Task: estimate the PET-OMAD-S (machine-learned potential) result for the (100) surface of HfZrN (Pmn21) (4.9 Å film).
Answer: surface energy 2.27 J/m²

Q: What does LDA give for CoNiGe2(010) surface (Pmc2_1) (6.0 Å thick) (remark: doubtful: it includes the strain energy of another functional's geometry)?
A: The surface energy is 2.17 J/m².

Task: estimate the PET-OMat-S (machine-learned potential) result for the (11-20) surface of EuMnO2 (R-3m) (3.4 Å film) (remark: not the ground state).
Answer: surface energy 0.59 J/m²

Task: estimate the PBEsol result for Ba2ZnO3(001) surface (C2/c) (6.2 Å thick).
Answer: surface energy 0.79 J/m²